Calculations on monoclinic Al₃Ir₇ (C2/m) with MACE-MPA-0 (machine-learned potential) yield an atomic volume of 14 Å³/atom. With PBEsol, we obtain for monoclinic Ni₂PtPdTi₄Si₄ (Pm) a me* of 1.30 m_0. With LAK, we obtain for TiV2Cr (Fm-3m) a density of states within about 0.2 eV of the Fermi energy of 1.629 states/eV per atom and a mean Fermi speed of 3.249 10⁵ m/s. Calculations on AgSnSb (P3m1) (-0.5% biaxial strain in the (0001) plane) with vdW-DF-C09 (remark: doubtful: it relaxed to a cell whose proportions differ from the given one's by over 8%) yield an atomic volume of 25 Å³/atom. Calculations on Cs2MoF6 (P-3m1) with TPSS yield an atomic volume of 21 Å³/atom. With HSE06, we obtain for tetragonal YLaLi₂S₄ (I4̄m2) a calculated electronic band gap of 3.1 eV. Calculations on orthorhombic Sn₂Co₄LuLa₃ (Amm2) (P = 4.5 GPa) with r2SCAN (remark: doubtful: it relaxed to a cell whose proportions differ from the given one's by over 8%) yield a density of states within about 0.2 eV of the Fermi energy of 0.694 states/eV per atom, a spin polarization near the Fermi level of -34.54 % and a max. atomic spin moment ms of 1.315 μ_B. With PBEsol, we obtain for Ni3Sn4 (C2/m) (-3.6% uniaxial strain along [100]) a strain energy per atom of 11.52 meV per atom and a longitudinal stress in uniaxial tension (+) or compression (−) of -5.661 GPa. Calculations on orthorhombic GaIn₃P₃As (Amm2) with PET-OMat-S (machine-learned potential) yield a heat of formation of -0.2 eV per atom. With rVV10, we obtain for orthorhombic ZrW₃S₆Te₂ (Imm2) (+2% uniaxial deformation along [001]) a density of states within about 0.4 eV of the Fermi energy of 0.435 states/eV per atom, a strain energy per atom of 3.726 meV per atom and a longitudinal stress in uniaxial tension (+) or compression (−) of 2.772 GPa. Calculations on tetragonal Mg₂SiTe₄ (I4̄2m) with PBEsol yield an elastic tensor component C33 of 23.89 GPa, an elastic tensor component C44 of 14.39 GPa, a Poisson's ratio (Hill) of 0.335, a speed of sound (longitudinal, polycrystalline) of 2.861 km s⁻¹, a transverse wave speed cT in a polycrystalline solid of 1.425 km s⁻¹ and a ΘD (elastic) of 147.8 K. Calculations on Cs3H2F (Cmmm) with WC yield a hole effective mass (harmonic mean over directions) of 0.562 m_0, a G_VRH of 10.06 GPa, an E_VRH of 24.85 GPa, a maximum zone-centre vibrational frequency of the computational cell of 630.0 1/cm, an energy difference ΔE with respect to the I4/mmm ordered configuration of 0.309 meV per atom and a Poisson's ratio (Hill) of 0.235. With vdW-DF-cx, we obtain for tetragonal Zn₅Hg₂Se₇ (I4̄m2) a calculated electronic band gap of 0.4 eV. Calculations on orthorhombic InZn₄Y (Cmmm) with rMS-RPBEl yield a density of states within about 0.2 eV of the Fermi energy of 0.300 states/eV per atom. Calculations on cubic NbCoSr₂O₆ (Fm3̄m) with PBEsol yield a G_VRH of 109.7 GPa, an E_VRH of 275.7 GPa, an elastic tensor component C11 of 356.4 GPa, an elastic tensor component C12 of 105.4 GPa and an elastic tensor component C44 of 100.2 GPa. Calculations on ScAsO4 (P21/c) with LDA yield a hole effective mass (harmonic mean over directions) of 2.054 m_0.